First-principles data

| crystal | space group | theory | average DOS within approximately ±0.2 eV of the Fermi level [states/eV per atom] |
|---|---|---|---|
| Na2HgSnS2Te2 | Fmm2 | DFT-PBEsol | 0.096 |